DFT results

compound; space group; method; result
AgCuIrO4; Imma; r2SCAN+U; "4d-projected local density of states at the Fermi level per eV per silver atom 0.17; 3d-projected local density of states at the Fermi level per eV per copper atom 0.040; 5d-projected local density of states at the Fermi level per eV per iridium atom 1.18; 2p-projected local density of states at the Fermi level per eV per oxygen atom 0.22"
Ba3In2Sn3; Cmcm; DFT (r2SCAN); "5d-projected local density of states at the Fermi level per eV per barium atom 0.26; 5s-projected local density of states at the Fermi level per eV per indium atom 0.029; 5p-projected local density of states at the Fermi level per eV per indium atom 0.11; 5s-projected local density of states at the Fermi level per eV per tin atom 0.020; 5p-projected local density of states at the Fermi level per eV per tin atom 0.18"
CaAgAuIn; F-43m; DFT (r2SCAN); "3d-projected local density of states at the Fermi level per eV per calcium atom 0.40; 4d-projected local density of states at the Fermi level per eV per silver atom 0.045; 5d-projected local density of states at the Fermi level per eV per gold atom 0.080; 5s-projected local density of states at the Fermi level per eV per indium atom 0.053; 5p-projected local density of states at the Fermi level per eV per indium atom 0.66"
MgNi6Si4; P-6m2; DFT (r2SCAN); "3d-projected local density of states at the Fermi level per eV per nickel atom 0.31; 3p-projected local density of states at the Fermi level per eV per silicon atom 0.28"
ScPd4Au5; P-1; DFT (r2SCAN); "3d-projected local density of states at the Fermi level per eV per scandium atom 0.32; 4d-projected local density of states at the Fermi level per eV per palladium atom 0.21; 5d-projected local density of states at the Fermi level per eV per gold atom 0.095"
Ba8NiAu2; C2/m; DFT (r2SCAN); "5d-projected local density of states at the Fermi level per eV per barium atom 0.92; 3d-projected local density of states at the Fermi level per eV per nickel atom 0.12; 5d-projected local density of states at the Fermi level per eV per gold atom 0.033"
Ti6Fe7Al16; Fm-3m; DFT (r2SCAN); "3d-projected local density of states at the Fermi level per eV per titanium atom 0.90; 3d-projected local density of states at the Fermi level per eV per iron atom 0.65; 3p-projected local density of states at the Fermi level per eV per aluminum atom 0.16"
Sc4TiRh5; P4/mmm; DFT (r2SCAN); "3d-projected local density of states at the Fermi level per eV per scandium atom 0.31; 3d-projected local density of states at the Fermi level per eV per titanium atom 1.42; 4d-projected local density of states at the Fermi level per eV per rhodium atom 0.40"
Ca2Pd6B; P4/mmm; DFT (r2SCAN); "3d-projected local density of states at the Fermi level per eV per calcium atom 0.15; 4d-projected local density of states at the Fermi level per eV per palladium atom 0.088; 2p-projected local density of states at the Fermi level per eV per boron atom 0.28"
Cu3Zn2; R-3m; DFT (r2SCAN); "3d-projected local density of states at the Fermi level per eV per copper atom 0.088; 3d-projected local density of states at the Fermi level per eV per zinc atom 0.007"
Hf3NbZn2; P4/mmm; DFT (r2SCAN); "5d-projected local density of states at the Fermi level per eV per hafnium atom 0.96; 4d-projected local density of states at the Fermi level per eV per niobium atom 1.53; 3d-projected local density of states at the Fermi level per eV per zinc atom 0.017"
Ti6O2N; Pnnm; DFT (r2SCAN); "3d-projected local density of states at the Fermi level per eV per titanium atom 0.60; 2p-projected local density of states at the Fermi level per eV per oxygen atom 0.051; 2p-projected local density of states at the Fermi level per eV per nitrogen atom 0.062"
La6AlSe5; C2/m; r2SCAN+rVV10; "5d-projected local density of states at the Fermi level per eV per lanthanum atom 0.63; 4f-projected local density of states at the Fermi level per eV per lanthanum atom 0.13; 3p-projected local density of states at the Fermi level per eV per aluminum atom 0.40; 4p-projected local density of states at the Fermi level per eV per selenium atom 0.063"
Ba2IrSi; R3m; r2SCAN+rVV10; "5d-projected local density of states at the Fermi level per eV per barium atom 0.79; 5d-projected local density of states at the Fermi level per eV per iridium atom 0.65; 3p-projected local density of states at the Fermi level per eV per silicon atom 0.49"
BaNi2In2; C2/m; DFT (r2SCAN); "5d-projected local density of states at the Fermi level per eV per barium atom 0.35; 3d-projected local density of states at the Fermi level per eV per nickel atom 0.70; 5s-projected local density of states at the Fermi level per eV per indium atom 0.068; 5p-projected local density of states at the Fermi level per eV per indium atom 0.45"
MnCoGe4; I4/m; DFT (r2SCAN); "3d-projected local density of states at the Fermi level per eV per manganese atom 0.28; 3d-projected local density of states at the Fermi level per eV per cobalt atom 0.33; 4s-projected local density of states at the Fermi level per eV per germanium atom 0.043; 4p-projected local density of states at the Fermi level per eV per germanium atom 0.13"
Y6Te5Se; C2/m; r2SCAN+rVV10; "4d-projected local density of states at the Fermi level per eV per yttrium atom 0.49; 5s-projected local density of states at the Fermi level per eV per tellurium atom 0.005; 5p-projected local density of states at the Fermi level per eV per tellurium atom 0.044; 4p-projected local density of states at the Fermi level per eV per selenium atom 0.019"
La6P2SeS3; C2/m; r2SCAN+rVV10; "5d-projected local density of states at the Fermi level per eV per lanthanum atom 0.57; 4f-projected local density of states at the Fermi level per eV per lanthanum atom 0.12; 3p-projected local density of states at the Fermi level per eV per phosphorus atom 0.072; 4p-projected local density of states at the Fermi level per eV per selenium atom 0.050; 3p-projected local density of states at the Fermi level per eV per sulfur atom 0.052"
BaMg11Pd; C2/m; DFT (r2SCAN); "5d-projected local density of states at the Fermi level per eV per barium atom 1.57; 4d-projected local density of states at the Fermi level per eV per palladium atom 0.17"
La2CoIr; Amm2; DFT (r2SCAN); "5d-projected local density of states at the Fermi level per eV per lanthanum atom 0.58; 4f-projected local density of states at the Fermi level per eV per lanthanum atom 0.066; 3d-projected local density of states at the Fermi level per eV per cobalt atom 0.61; 5d-projected local density of states at the Fermi level per eV per iridium atom 0.25"
Mg4RhGe; C2/c; DFT (r2SCAN); "4d-projected local density of states at the Fermi level per eV per rhodium atom 0.52; 4s-projected local density of states at the Fermi level per eV per germanium atom 0.040; 4p-projected local density of states at the Fermi level per eV per germanium atom 0.48"
NbMo2Se4S2; R3m; r2SCAN+rVV10; "4d-projected local density of states at the Fermi level per eV per niobium atom 1.57; 4d-projected local density of states at the Fermi level per eV per molybdenum atom 0.11; 4p-projected local density of states at the Fermi level per eV per selenium atom 0.033; 3p-projected local density of states at the Fermi level per eV per sulfur atom 0.20"
CeRuAsO; P4/nmm; DFT (r2SCAN); "5d-projected local density of states at the Fermi level per eV per cerium atom 0.10; 4f-projected local density of states at the Fermi level per eV per cerium atom 1.57; 4d-projected local density of states at the Fermi level per eV per ruthenium atom 0.54; 4s-projected local density of states at the Fermi level per eV per arsenic atom 0.004; 4p-projected local density of states at the Fermi level per eV per arsenic atom 0.098; 2p-projected local density of states at the Fermi level per eV per oxygen atom 0.032"
CaYPt4Si4; P4mm; DFT (r2SCAN); "3d-projected local density of states at the Fermi level per eV per calcium atom 0.39; 4d-projected local density of states at the Fermi level per eV per yttrium atom 0.55; 5d-projected local density of states at the Fermi level per eV per platinum atom 0.31; 3p-projected local density of states at the Fermi level per eV per silicon atom 0.36"